DFT results

| crystal | symmetry | theory | result |
|---|---|---|---|
| Pd2AgAl | P4/mmm | DFT-r2SCAN | absorption cross section per particle volume (C_abs/V) for a small sphere immersed in water, 400 to 700 nm 27 μm²/μm³; absorption cross section per particle volume (C_abs/V) for a small sphere immersed in water, 700 to 1350 nm 4.2 μm²/μm³ |
| VHO | F-43m | r2SCAN + SOC | orbital contribution to the V magnetic moment with spins oriented along the a axis -0.021 Bohr magnetons |
| Ni(IO3)2·2H2O | Pbca | r2SCAN+rVV10 | elastic constant C44 24.4 GPa; elastic constant C55 16.1 GPa; elastic constant C66 19.6 GPa |
| C30H22 | P-1 | r2SCAN+rVV10 | hull distance 158 meV atom⁻¹; crystal binding energy relative to isolated atoms 5.41 eV/atom; mass density 1.26 g/cm^3 |